Computed values

crystal	symmetry	case	method	electronic density of states near the Fermi level (within about 0.4 eV) [states/eV per atom]	spin polarization near the Fermi level [%]	total spin magnetic moment of the cell [μB]	max. atomic spin moment ms [μB]
CaFe2Si2	I4/mmm	neutral silicon vacancy (V_Si), 25-atom cell	HSE06	0.353	-2.04	25.65	2.935